Relaxed structures from a DFT study of Mg on Si's site at the Si core of the basal 90° Shockley partial in SiC (P63mc)

They can include metastable forms and reference structures, such as a clean host or a free molecule. Learned potentials proposed many of the starting structures, and made any amorphous part.

The defect in the dipole's cell (C448MgSi447, charge -1, net moment 1 μB), relaxed in r2SCAN:
896
Lattice="19.5304 -20.1947 -1.4829 17.7455 20.1947 1.5496 0 0 12.3107" pbc="T T T"
C 7.012 -2.978 -0.085
Si 5.335 -2.252 -0.105
C 19.104 -17.97 -0.034
Si 20.901 -17.345 -0.036
C 20.983 -15.452 -0.011
C 15.689 -15.425 -0.013
Si 17.462 -14.802 -0.008
Si 22.776 -14.825 -0.005
C 17.498 -12.909 0.013
C 22.814 -12.922 0.021
Si 15.736 -12.276 0.015
Si 21.041 -12.285 0.02
Si 26.388 -12.311 0.044
C 10.428 -10.414 0.025
C 15.735 -10.397 0.034
C 21.05 -10.393 0.04
C 26.399 -10.397 0.049
Si 13.962 -9.778 0.034
Si 19.272 -9.759 0.04
Si 24.619 -9.743 0.047
C 8.648 -7.949 0.005
Si 10.42 -7.356 0.038
C 31.824 -5.323 0.028
Si 6.935 -4.851 -0.033
Si 28.18 -4.581 0.025
C 33.76 -2.814 0
C 28.181 -2.612 -0.013
Si 31.993 -2.159 -0.014
C 13.939 -7.9 0.052
C 19.247 -7.865 0.06
C 24.616 -7.831 0.061
C 29.979 -7.833 0.051
Si 15.695 -7.258 0.061
Si 21.022 -7.228 0.063
Si 26.402 -7.171 0.061
C 10.411 -5.507 0.062
C 15.641 -5.375 0.085
C 20.961 -5.34 0.087
C 26.39 -5.265 0.078
Si 12.138 -4.818 0.085
Si 17.39 -4.727 0.09
Si 22.735 -4.684 0.086
C 12.082 -2.934 0.132
C 17.271 -2.835 0.114
C 22.58 -2.793 0.134
Si 15.48 -2.219 0.124
Si 20.781 -2.19 0.123
Si 26.183 -2.089 0.119
C 20.574 -0.301 0.135
Si 18.771 0.322 0.126
Si 10.32 -2.406 0.156
C 15.253 -0.334 0.152
Si 13.427 0.278 0.198
Si 24.048 0.372 0.191
C 25.843 -0.208 0.304
C 9.896 -0.573 0.452
C 8.309 -0.557 1.1
C 29.624 -0.198 1.311
C 4.44 -2.874 1.446
Si 7.89 -2.39 1.441
Si 2.717 -2.213 1.45
C 2.932 -0.317 1.411
Si 4.759 0.294 1.364
Si 31.411 0.381 1.432
C 4.938 2.184 1.428
Si 6.778 2.769 1.437
Si 18.244 -17.333 1.507
C 23.656 -15.471 1.53
C 18.328 -15.442 1.527
Si 14.832 -14.777 1.529
Si 20.11 -14.812 1.531
Si 7.767 -7.349 1.538
C 7.78 -5.493 1.521
C 31.01 -2.762 1.529
Si 34.681 -2.189 1.528
Si 29.207 -2.063 1.489
C 34.885 -0.292 1.493
Si 36.685 0.333 1.501
C 31.589 2.273 1.504
Si 33.361 2.88 1.515
Si 28.165 3.021 1.533
C 6.819 4.676 1.492
C 28.178 4.871 1.545
Si 29.947 5.451 1.542
C 12.209 9.775 1.549
Si 10.43 10.437 1.542
Si 15.777 10.407 1.549
C 15.803 12.308 1.528
C 21.1 12.285 1.533
Si 17.585 12.931 1.526
Si 22.872 12.889 1.534
Si 12.244 12.971 1.527
C 17.649 14.824 1.504
C 22.91 14.765 1.51
Si 14.106 15.482 1.504
Si 19.437 15.452 1.499
C 19.56 17.35 1.468
Si 17.816 17.995 1.47
C 14.856 -12.895 1.55
C 20.15 -12.914 1.554
C 25.487 -12.946 1.575
Si 13.091 -12.272 1.552
Si 18.383 -12.282 1.556
Si 23.712 -12.292 1.566
C 13.087 -10.405 1.569
C 18.387 -10.395 1.575
C 23.724 -10.389 1.582
Si 11.313 -9.806 1.567
Si 16.613 -9.764 1.577
Si 21.943 -9.751 1.582
Si 27.291 -9.745 1.591
C 11.301 -7.944 1.577
C 16.585 -7.876 1.596
C 21.927 -7.849 1.6
C 27.299 -7.823 1.598
Si 13.053 -7.297 1.593
Si 18.351 -7.242 1.602
Si 23.709 -7.202 1.602
Si 29.081 -7.172 1.585
C 13.017 -5.424 1.62
C 18.289 -5.356 1.625
C 23.665 -5.305 1.622
C 29.099 -5.24 1.572
Si 9.542 -4.916 1.602
Si 14.75 -4.752 1.629
Si 20.051 -4.712 1.629
Si 30.927 -4.664 1.56
Si 25.451 -4.635 1.621
C 10.509 2.085 1.648
C 15.936 2.202 1.649
C 21.246 2.232 1.645
C 26.43 2.399 1.645
Si 12.304 2.769 1.647
Si 17.701 2.836 1.639
Si 22.984 2.879 1.644
C 12.237 4.671 1.603
C 17.613 4.726 1.611
C 22.917 4.767 1.612
Si 8.626 5.289 1.56
Si 14.021 5.331 1.602
Si 19.378 5.365 1.607
Si 24.658 5.441 1.601
C 8.636 7.218 1.553
C 13.992 7.238 1.578
C 19.339 7.259 1.583
C 24.64 7.31 1.581
C 29.954 7.321 1.561
Si 12.204 7.864 1.568
Si 17.558 7.879 1.578
Si 22.867 7.899 1.581
Si 28.179 7.923 1.565
C 17.551 9.771 1.556
C 22.856 9.771 1.563
Si 21.088 10.399 1.556
Si 26.397 10.382 1.566
C 9.557 -3.086 1.666
C 14.647 -2.859 1.66
C 19.916 -2.82 1.658
C 25.353 -2.736 1.688
Si 12.866 -2.26 1.681
Si 18.118 -2.203 1.656
Si 23.481 -2.161 1.662
C 17.916 -0.315 1.668
C 23.215 -0.275 1.716
Si 16.106 0.308 1.681
Si 21.418 0.336 1.678
C 12.575 -0.377 1.764
Si 10.705 0.186 1.891
Si 26.616 0.547 1.879
Si 7.493 0.208 2.747
Si 28.827 0.541 2.81
C 5.62 -0.359 2.874
C 19.102 -17.97 3.044
Si 20.9 -17.345 3.042
Si 6.935 -4.851 3.045
C 7.012 -2.978 2.993
Si 5.335 -2.252 2.973
C 32.239 -0.266 2.984
Si 2.073 0.322 2.959
Si 34.035 0.347 3.025
C 7.685 2.105 2.966
C 2.241 2.213 2.982
C 29.009 2.392 3.048
Si 4.055 2.827 2.975
Si 30.766 2.941 3.048
Si 5.93 5.334 3.033
C 14.984 14.838 3.045
C 20.292 14.808 3.043
Si 22.072 15.423 3.04
Si 16.783 15.464 3.04
C 16.907 17.362 3.016
C 20.983 -15.452 3.066
C 15.688 -15.426 3.064
Si 17.461 -14.802 3.069
Si 22.776 -14.825 3.073
C 17.498 -12.909 3.091
C 22.814 -12.922 3.099
Si 15.736 -12.276 3.092
Si 21.041 -12.285 3.097
Si 26.388 -12.313 3.121
C 10.428 -10.415 3.103
C 15.734 -10.397 3.111
C 21.051 -10.391 3.116
C 26.398 -10.399 3.127
Si 13.962 -9.779 3.112
Si 19.272 -9.759 3.118
Si 24.619 -9.744 3.125
C 8.648 -7.95 3.083
C 13.939 -7.901 3.13
C 19.248 -7.864 3.137
C 24.615 -7.829 3.139
C 29.977 -7.83 3.125
Si 10.42 -7.356 3.116
Si 15.695 -7.259 3.138
Si 21.023 -7.227 3.142
Si 26.402 -7.175 3.139
C 10.411 -5.507 3.139
C 31.82 -5.321 3.101
Si 28.181 -4.579 3.108
C 33.745 -2.813 3.069
C 28.176 -2.604 3.073
Si 31.97 -2.158 3.054
C 34.206 2.238 3.051
Si 9.544 2.693 3.138
C 9.527 4.626 3.117
C 14.935 4.709 3.148
C 25.542 4.839 3.138
C 30.812 4.816 3.075
Si 11.32 5.297 3.132
Si 16.709 5.353 3.144
Si 22.028 5.384 3.146
Si 27.298 5.468 3.093
C 11.311 7.218 3.109
C 16.671 7.251 3.12
C 21.994 7.271 3.123
C 27.294 7.329 3.102
Si 9.53 7.866 3.093
Si 14.885 7.872 3.114
Si 20.218 7.884 3.119
Si 25.518 7.917 3.114
C 9.537 9.784 3.081
C 14.884 9.77 3.092
C 20.208 9.769 3.098
C 25.511 9.777 3.107
Si 13.106 10.415 3.085
Si 18.438 10.404 3.091
Si 23.737 10.389 3.099
C 13.132 12.324 3.068
C 18.46 12.3 3.068
C 23.74 12.262 3.079
Si 14.922 12.942 3.064
Si 20.235 12.919 3.067
C 15.64 -5.376 3.163
C 20.965 -5.338 3.163
C 26.385 -5.258 3.151
Si 12.138 -4.818 3.162
Si 17.389 -4.727 3.167
Si 22.739 -4.689 3.169
C 12.082 -2.933 3.21
C 17.266 -2.835 3.192
C 22.61 -2.796 3.2
Si 10.32 -2.406 3.234
Si 15.477 -2.219 3.202
Si 20.787 -2.19 3.195
Si 26.221 -2.075 3.203
C 15.252 -0.333 3.23
C 20.571 -0.302 3.213
Si 18.768 0.321 3.205
C 13.244 2.17 3.199
C 18.603 2.216 3.182
C 23.863 2.265 3.19
Si 15.019 2.817 3.183
Si 20.356 2.851 3.179
Si 25.565 2.974 3.175
C 20.273 4.739 3.151
Si 13.427 0.279 3.275
Si 24.042 0.369 3.267
C 25.837 -0.212 3.373
C 9.896 -0.573 3.53
C 8.309 -0.557 4.178
C 29.619 -0.202 4.386
Si 4.76 0.294 4.441
C 4.44 -2.875 4.524
Si 7.891 -2.39 4.519
Si 2.717 -2.213 4.527
C 2.933 -0.318 4.488
Si 31.405 0.381 4.505
C 4.938 2.184 4.506
Si 6.778 2.769 4.515
C 19.562 17.35 4.546
Si 17.818 17.995 4.547
C 18.008 19.892 4.523
Si 18.242 -17.334 4.585
C 23.656 -15.471 4.607
C 18.326 -15.442 4.605
Si 14.831 -14.778 4.606
Si 20.109 -14.812 4.609
C 14.855 -12.896 4.628
C 20.149 -12.914 4.631
Si 13.091 -12.272 4.63
Si 18.382 -12.283 4.633
Si 23.712 -12.292 4.643
C 13.087 -10.406 4.646
Si 11.313 -9.806 4.644
Si 7.767 -7.349 4.616
C 7.78 -5.493 4.598
C 29.099 -5.243 4.646
Si 30.927 -4.666 4.636
C 31.009 -2.764 4.603
Si 34.679 -2.189 4.599
Si 29.206 -2.068 4.582
C 34.876 -0.292 4.572
Si 36.681 0.333 4.58
C 31.586 2.272 4.579
Si 33.358 2.88 4.591
Si 28.164 3.019 4.603
C 6.819 4.676 4.57
C 28.178 4.869 4.621
Si 8.626 5.288 4.637
Si 29.947 5.45 4.618
C 8.635 7.217 4.631
C 29.953 7.32 4.638
Si 12.204 7.863 4.646
Si 28.179 7.922 4.642
C 12.208 9.775 4.626
C 17.552 9.771 4.634
C 22.856 9.77 4.64
Si 10.43 10.437 4.618
Si 15.777 10.406 4.627
Si 21.089 10.398 4.633
Si 26.397 10.382 4.644
C 15.804 12.307 4.606
C 21.101 12.285 4.611
Si 17.586 12.931 4.604
Si 22.872 12.888 4.612
Si 12.244 12.972 4.603
C 17.65 14.824 4.582
C 22.91 14.765 4.588
Si 14.103 15.482 4.578
Si 19.438 15.452 4.577
C 25.487 -12.946 4.653
C 18.387 -10.395 4.652
C 23.724 -10.39 4.659
Si 16.613 -9.765 4.654
Si 21.942 -9.752 4.66
Si 27.291 -9.747 4.668
C 11.301 -7.944 4.655
C 16.585 -7.876 4.674
C 21.926 -7.85 4.678
C 27.299 -7.825 4.673
Si 13.053 -7.297 4.67
Si 18.351 -7.242 4.679
Si 23.708 -7.204 4.684
Si 29.082 -7.174 4.662
C 13.017 -5.424 4.697
C 18.289 -5.356 4.701
C 23.664 -5.307 4.703
Si 9.542 -4.916 4.679
Si 14.75 -4.752 4.706
Si 20.051 -4.713 4.707
Si 25.45 -4.641 4.704
C 9.557 -3.086 4.744
C 14.647 -2.859 4.739
C 19.917 -2.82 4.727
C 25.354 -2.742 4.714
Si 18.119 -2.203 4.73
Si 23.482 -2.165 4.745
C 17.916 -0.316 4.747
C 10.509 2.085 4.726
C 15.936 2.202 4.727
C 21.246 2.231 4.723
C 26.428 2.396 4.712
Si 12.304 2.769 4.724
Si 17.701 2.836 4.717
Si 22.984 2.879 4.721
C 12.237 4.671 4.681
C 17.613 4.726 4.688
C 22.918 4.766 4.688
Si 14.021 5.331 4.68
Si 19.378 5.365 4.685
Si 24.66 5.436 4.674
C 13.992 7.238 4.655
C 19.339 7.259 4.661
C 24.641 7.306 4.657
Si 17.558 7.879 4.656
Si 22.867 7.897 4.657
Si 12.866 -2.26 4.759
C 12.575 -0.377 4.841
C 23.212 -0.278 4.791
Si 16.106 0.308 4.76
Si 21.415 0.336 4.757
Si 26.607 0.546 4.946
Si 10.705 0.186 4.969
Si 7.493 0.208 5.824
Si 28.813 0.541 5.872
C 5.62 -0.359 5.952
Si 2.073 0.322 6.036
C 7.685 2.105 6.044
C 19.102 -17.971 6.121
Si 20.9 -17.345 6.12
C 20.983 -15.452 6.144
C 15.686 -15.426 6.143
Si 17.461 -14.802 6.147
Si 6.935 -4.851 6.122
C 7.012 -2.978 6.071
C 33.756 -2.812 6.138
Si 5.335 -2.252 6.051
Si 31.986 -2.162 6.124
C 32.218 -0.265 6.067
Si 34.028 0.349 6.107
C 2.24 2.213 6.059
C 34.201 2.238 6.129
C 29.007 2.388 6.121
Si 4.055 2.827 6.053
Si 30.763 2.941 6.122
Si 5.93 5.334 6.111
C 13.132 12.324 6.143
C 18.46 12.299 6.146
Si 14.922 12.942 6.14
Si 20.235 12.919 6.145
C 14.984 14.838 6.119
C 20.292 14.808 6.121
Si 22.072 15.423 6.118
Si 16.783 15.464 6.116
C 16.905 17.363 6.089
Si 22.776 -14.825 6.15
C 17.497 -12.909 6.168
C 22.814 -12.922 6.176
Si 15.735 -12.277 6.17
Si 21.041 -12.286 6.175
Si 26.388 -12.312 6.2
C 10.428 -10.415 6.18
C 15.734 -10.398 6.189
C 21.05 -10.393 6.193
C 26.399 -10.398 6.205
Si 13.962 -9.779 6.189
Si 19.272 -9.76 6.195
Si 24.619 -9.744 6.202
C 8.648 -7.95 6.161
C 13.939 -7.9 6.207
C 19.247 -7.865 6.215
C 24.615 -7.834 6.217
C 29.979 -7.836 6.199
Si 10.42 -7.356 6.193
Si 15.695 -7.258 6.216
Si 21.021 -7.229 6.221
Si 26.402 -7.176 6.217
C 10.411 -5.507 6.217
C 15.641 -5.375 6.24
C 20.961 -5.341 6.24
C 26.389 -5.272 6.224
C 31.824 -5.323 6.174
Si 12.138 -4.818 6.24
Si 17.39 -4.727 6.245
Si 28.18 -4.588 6.189
C 28.181 -2.619 6.155
Si 9.545 2.693 6.216
Si 25.567 2.979 6.242
C 9.527 4.626 6.195
C 14.935 4.709 6.226
C 20.274 4.739 6.228
C 25.543 4.84 6.214
C 30.81 4.815 6.152
Si 11.32 5.296 6.21
Si 16.71 5.352 6.222
Si 22.028 5.386 6.222
Si 27.3 5.466 6.171
C 11.311 7.218 6.187
C 16.671 7.251 6.198
C 21.994 7.272 6.199
C 27.295 7.327 6.18
Si 9.53 7.865 6.17
Si 14.885 7.872 6.191
Si 20.219 7.885 6.196
Si 25.519 7.914 6.192
C 9.538 9.783 6.157
C 14.884 9.77 6.169
C 20.208 9.769 6.175
C 25.511 9.775 6.184
Si 13.106 10.414 6.162
Si 18.438 10.404 6.169
Si 23.738 10.387 6.176
C 23.74 12.261 6.156
Si 22.735 -4.687 6.253
C 12.082 -2.934 6.288
C 17.271 -2.835 6.27
C 22.585 -2.795 6.268
Si 10.32 -2.406 6.312
Si 15.48 -2.219 6.28
Si 20.783 -2.191 6.268
Si 26.187 -2.11 6.288
C 15.253 -0.334 6.308
C 20.572 -0.302 6.293
Si 18.77 0.322 6.284
Si 24.029 0.371 6.344
C 13.244 2.17 6.276
C 18.603 2.216 6.26
C 23.864 2.268 6.267
Si 15.019 2.817 6.261
Si 20.356 2.85 6.257
C 25.828 -0.219 6.439
Si 13.427 0.278 6.353
C 9.896 -0.573 6.607
C 8.309 -0.558 7.255
C 29.549 -0.205 7.478
Si 4.76 0.294 7.519
C 4.439 -2.875 7.602
Si 7.89 -2.39 7.596
Si 2.716 -2.213 7.605
C 2.932 -0.318 7.566
C 34.879 -0.292 7.646
Si 31.395 0.392 7.594
C 4.938 2.184 7.583
Si 6.778 2.769 7.592
C 6.819 4.676 7.648
C 19.559 17.35 7.623
Si 17.815 17.995 7.624
C 18.008 19.892 7.599
Si 18.243 -17.334 7.662
C 23.656 -15.472 7.685
C 18.327 -15.442 7.682
Si 14.831 -14.779 7.686
Si 20.109 -14.812 7.686
C 14.855 -12.896 7.706
C 20.15 -12.915 7.709
C 25.488 -12.946 7.731
Si 13.091 -12.271 7.708
Si 18.382 -12.283 7.711
Si 23.712 -12.292 7.721
C 13.087 -10.405 7.724
C 18.386 -10.396 7.73
C 23.724 -10.39 7.737
Si 11.313 -9.806 7.722
Si 16.613 -9.765 7.731
Si 21.94 -9.755 7.737
Si 27.29 -9.742 7.748
C 11.301 -7.944 7.732
Si 7.767 -7.349 7.693
Si 13.053 -7.297 7.748
Si 29.084 -7.177 7.736
C 7.78 -5.493 7.676
C 29.109 -5.264 7.714
Si 30.932 -4.664 7.708
C 25.248 -2.815 7.669
C 31.053 -2.761 7.656
Si 34.677 -2.189 7.678
Si 29.244 -2.108 7.666
Si 36.683 0.332 7.655
C 31.577 2.276 7.66
Si 33.356 2.881 7.67
Si 28.167 3.014 7.678
C 28.18 4.864 7.701
Si 8.626 5.288 7.715
Si 29.947 5.449 7.696
C 8.636 7.218 7.709
C 13.992 7.238 7.733
C 19.339 7.259 7.738
C 24.642 7.305 7.734
C 29.954 7.319 7.716
Si 12.204 7.863 7.724
Si 17.559 7.879 7.733
Si 22.868 7.896 7.735
Si 28.179 7.922 7.72
C 12.209 9.774 7.704
C 17.551 9.771 7.711
C 22.857 9.769 7.718
Si 10.43 10.435 7.695
Si 15.777 10.407 7.705
Si 21.089 10.398 7.711
Si 26.397 10.382 7.722
C 15.803 12.308 7.683
C 21.101 12.285 7.688
Si 17.586 12.931 7.681
Si 22.872 12.888 7.69
Si 12.244 12.97 7.678
C 17.649 14.824 7.659
C 22.91 14.765 7.666
Si 14.104 15.483 7.653
Si 19.437 15.452 7.655
C 16.585 -7.876 7.751
C 21.921 -7.858 7.756
C 27.298 -7.82 7.754
Si 18.351 -7.242 7.757
Si 23.702 -7.21 7.762
C 13.017 -5.424 7.775
C 18.289 -5.356 7.779
C 23.649 -5.331 7.781
Si 9.542 -4.916 7.757
Si 14.751 -4.752 7.784
Si 20.052 -4.713 7.785
Si 25.428 -4.63 7.764
C 9.557 -3.086 7.822
C 14.648 -2.859 7.816
C 19.925 -2.821 7.809
Si 12.867 -2.26 7.837
Si 18.125 -2.203 7.81
Si 23.504 -2.182 7.809
C 17.918 -0.316 7.825
Si 16.107 0.308 7.837
Si 21.426 0.334 7.837
C 10.51 2.085 7.803
C 15.937 2.202 7.805
C 21.247 2.231 7.8
C 26.438 2.4 7.779
Si 12.304 2.769 7.802
Si 17.701 2.836 7.795
Si 22.982 2.887 7.801
C 12.237 4.671 7.759
C 17.614 4.726 7.766
C 22.918 4.771 7.763
Si 14.021 5.331 7.758
Si 19.379 5.365 7.762
Si 24.662 5.434 7.753
C 12.576 -0.377 7.919
C 23.227 -0.278 7.876
Si 10.705 0.186 8.047
Si 26.508 0.559 8.003
Si 7.493 0.208 8.902
C 5.62 -0.359 9.029
Si 28.882 0.538 9.031
C 7.012 -2.978 9.148
Si 5.334 -2.252 9.128
C 32.229 -0.265 9.137
Si 2.074 0.322 9.113
C 7.685 2.105 9.122
C 2.241 2.213 9.136
Si 4.055 2.827 9.13
C 19.103 -17.97 9.198
Si 20.901 -17.345 9.197
C 20.983 -15.452 9.221
C 15.688 -15.425 9.22
Si 17.462 -14.802 9.225
Si 22.776 -14.826 9.228
C 17.498 -12.909 9.246
Si 15.736 -12.277 9.248
C 8.648 -7.95 9.238
Si 6.935 -4.851 9.2
C 33.753 -2.812 9.224
C 28.429 -2.702 9.211
Si 31.982 -2.163 9.209
Si 34.033 0.347 9.179
C 34.203 2.238 9.205
C 28.991 2.381 9.213
Si 30.763 2.94 9.21
C 30.807 4.813 9.232
Si 5.93 5.334 9.188
Si 27.3 5.467 9.25
Si 9.53 7.867 9.248
C 9.537 9.786 9.236
C 14.884 9.771 9.247
Si 13.105 10.415 9.24
Si 18.438 10.404 9.247
C 13.13 12.326 9.222
C 18.459 12.3 9.224
C 23.74 12.261 9.234
Si 14.921 12.944 9.218
Si 20.235 12.919 9.223
C 14.982 14.84 9.197
C 20.292 14.808 9.199
Si 22.071 15.423 9.195
Si 16.781 15.465 9.194
C 16.904 17.363 9.168
C 22.814 -12.922 9.254
Si 21.041 -12.286 9.253
Si 26.388 -12.311 9.277
C 10.428 -10.414 9.258
C 15.734 -10.398 9.266
C 21.049 -10.395 9.272
C 26.399 -10.398 9.282
Si 13.962 -9.779 9.267
Si 19.271 -9.76 9.273
Si 24.621 -9.742 9.28
C 13.939 -7.9 9.285
C 19.246 -7.866 9.293
C 24.618 -7.831 9.295
C 29.978 -7.832 9.281
Si 10.42 -7.356 9.271
Si 15.695 -7.258 9.293
Si 21.02 -7.23 9.298
Si 26.402 -7.15 9.296
C 10.411 -5.507 9.295
C 15.641 -5.375 9.318
C 20.96 -5.341 9.319
C 31.821 -5.318 9.256
C 26.39 -5.233 9.308
Si 12.138 -4.818 9.318
Si 17.39 -4.728 9.323
Si 22.738 -4.695 9.325
Si 28.224 -4.571 9.259
C 17.271 -2.835 9.347
C 18.605 2.215 9.338
C 23.852 2.288 9.344
Si 9.544 2.693 9.293
Si 15.02 2.817 9.338
Si 20.358 2.85 9.334
Si 25.57 2.966 9.343
C 9.527 4.626 9.273
C 14.935 4.709 9.303
C 20.275 4.739 9.306
C 25.546 4.834 9.291
Si 11.32 5.297 9.287
Si 16.71 5.353 9.3
Si 22.029 5.385 9.301
C 11.311 7.219 9.264
C 16.671 7.252 9.275
C 21.995 7.272 9.277
C 27.295 7.328 9.257
Si 14.885 7.872 9.269
Si 20.219 7.885 9.274
Si 25.519 7.915 9.269
C 20.208 9.769 9.253
C 25.511 9.776 9.262
Si 23.738 10.387 9.254
C 12.082 -2.933 9.365
C 22.613 -2.802 9.355
Si 10.32 -2.407 9.389
Si 15.48 -2.219 9.357
Si 20.801 -2.193 9.35
Mg 26.326 -2.142 9.361
C 15.253 -0.334 9.385
C 20.577 -0.304 9.37
Si 13.428 0.278 9.431
Si 18.774 0.32 9.361
Si 24.058 0.396 9.425
C 13.245 2.17 9.354
C 25.864 -0.057 9.553
C 9.896 -0.573 9.685
C 8.309 -0.558 10.333
C 2.932 -0.317 10.643
C 29.631 -0.21 10.564
Si 4.76 0.294 10.596
Si 18.245 -17.333 10.74
C 4.439 -2.874 10.68
Si 7.89 -2.39 10.674
Si 2.716 -2.213 10.682
Si 29.259 -2.098 10.718
C 34.881 -0.292 10.723
Si 36.684 0.333 10.733
Si 31.422 0.383 10.675
C 4.938 2.184 10.661
C 31.586 2.274 10.738
Si 6.778 2.769 10.67
Si 33.361 2.881 10.748
C 6.82 4.676 10.726
C 17.648 14.825 10.737
C 22.91 14.765 10.743
Si 14.103 15.484 10.733
Si 19.437 15.452 10.732
C 19.559 17.35 10.701
Si 17.815 17.995 10.702
C 18.008 19.892 10.676
C 23.656 -15.471 10.763
C 18.328 -15.442 10.76
Si 14.833 -14.776 10.764
Si 20.11 -14.812 10.764
C 14.857 -12.894 10.784
C 20.15 -12.914 10.787
C 25.488 -12.946 10.808
Si 13.092 -12.27 10.786
Si 18.383 -12.283 10.789
Si 23.712 -12.292 10.798
C 13.087 -10.405 10.802
C 18.386 -10.395 10.808
C 23.724 -10.39 10.814
Si 11.313 -9.806 10.8
Si 16.613 -9.765 10.809
Si 21.941 -9.754 10.815
Si 27.291 -9.741 10.823
C 11.301 -7.944 10.81
C 16.585 -7.876 10.829
C 21.923 -7.856 10.833
C 27.298 -7.819 10.83
Si 7.767 -7.349 10.771
Si 13.053 -7.297 10.826
Si 18.351 -7.242 10.835
Si 23.704 -7.206 10.835
Si 29.084 -7.173 10.822
C 7.78 -5.493 10.754
C 29.11 -5.257 10.812
Si 9.542 -4.916 10.835
Si 30.934 -4.664 10.798
C 31.058 -2.765 10.784
Si 34.678 -2.189 10.759
Si 28.161 3.032 10.783
C 12.237 4.672 10.836
C 17.614 4.726 10.844
C 22.918 4.771 10.846
C 28.182 4.878 10.779
Si 8.626 5.289 10.793
Si 14.021 5.331 10.836
Si 19.379 5.365 10.84
Si 24.662 5.435 10.831
Si 29.949 5.455 10.777
C 8.636 7.218 10.786
C 13.992 7.238 10.811
C 19.339 7.259 10.816
C 24.643 7.306 10.811
C 29.955 7.323 10.794
Si 12.204 7.864 10.801
Si 17.558 7.879 10.811
Si 22.868 7.897 10.813
Si 28.18 7.923 10.797
C 12.208 9.775 10.782
C 17.551 9.771 10.789
C 22.856 9.769 10.796
Si 10.43 10.438 10.774
Si 15.777 10.407 10.782
Si 21.089 10.398 10.789
Si 26.397 10.382 10.799
C 15.802 12.309 10.761
C 21.101 12.285 10.766
Si 17.585 12.932 10.759
Si 22.872 12.888 10.767
Si 12.242 12.974 10.758
C 13.017 -5.424 10.852
C 18.289 -5.356 10.858
C 23.652 -5.325 10.854
Si 14.751 -4.752 10.862
Si 20.052 -4.713 10.862
Si 25.427 -4.612 10.875
C 9.557 -3.086 10.899
C 14.648 -2.859 10.894
C 19.925 -2.82 10.886
Si 12.867 -2.26 10.914
Si 18.125 -2.203 10.887
Si 23.498 -2.179 10.914
C 17.918 -0.316 10.901
C 23.23 -0.277 10.949
Si 16.107 0.308 10.914
Si 21.428 0.336 10.91
C 10.51 2.085 10.881
C 15.937 2.202 10.882
C 21.247 2.232 10.879
C 26.434 2.437 10.903
Si 12.304 2.769 10.88
Si 17.701 2.836 10.872
Si 22.983 2.886 10.879
C 25.237 -2.798 11.048
C 12.575 -0.377 10.997
Si 10.705 0.186 11.124
Si 26.605 0.583 11.123
Si 7.492 0.208 11.98
C 5.62 -0.359 12.107
Si 28.827 0.545 12.057
C 32.248 -0.265 12.222
Si 2.074 0.322 12.191
C 7.685 2.105 12.199
C 2.241 2.213 12.214
Si 4.055 2.827 12.208
C 16.905 17.363 12.247
Si 34.041 0.347 12.26
C 34.207 2.239 12.284
C 29.014 2.396 12.287
Si 30.768 2.944 12.287
C 30.813 4.818 12.309
Si 5.93 5.334 12.266
Si 27.297 5.471 12.329
C 11.31 7.219 12.342
C 27.295 7.332 12.335
Si 9.53 7.867 12.326
Si 14.885 7.872 12.346
Si 25.518 7.915 12.347
C 9.537 9.787 12.314
C 14.884 9.771 12.325
C 20.207 9.769 12.331
C 25.511 9.776 12.339
Si 13.105 10.416 12.318
Si 18.438 10.404 12.324
Si 23.737 10.388 12.332
C 13.13 12.326 12.3
C 18.459 12.3 12.301
C 23.739 12.261 12.312
Si 14.921 12.944 12.297
Si 20.235 12.919 12.3
C 14.982 14.84 12.276
C 20.292 14.808 12.276
Si 22.071 15.423 12.273
Si 16.782 15.465 12.272
C 13.244 2.17 12.431
C 18.603 2.216 12.415
C 23.865 2.271 12.424
Si 9.544 2.693 12.371
Si 15.02 2.817 12.416
Si 20.356 2.85 12.412
Si 25.564 2.99 12.423
C 9.527 4.626 12.35
C 14.935 4.709 12.381
C 20.274 4.74 12.384
C 25.539 4.85 12.378
Si 11.32 5.297 12.365
Si 16.71 5.353 12.377
Si 22.028 5.386 12.38
C 16.671 7.252 12.353
C 21.995 7.273 12.356
Si 20.219 7.885 12.352
C 18.008 19.892 13.754
